Simulation summary

Pd8Cu intermetallic (space group #139) by GFN1-xTB (tight binding) (remark: without LO-TO splitting) => highest-frequency Γ mode without LO–TO splitting 168 1/cm
SrMg2Zn2 intermetallic (space group #139) by PET-OMat-S (machine-learned potential) (remark: without LO-TO splitting) => highest-frequency Γ mode without LO–TO splitting 237 1/cm
titanium nitride (Ti4N3) (space group #139) by GFN1-xTB (tight binding) (remark: without LO-TO splitting) => highest-frequency Γ mode without LO–TO splitting 346 1/cm
Ni3Sn2Bi intermetallic (space group #63) by PET-OMat-S (machine-learned potential) (remark: without LO-TO splitting) => highest-frequency Γ mode without LO–TO splitting 253 1/cm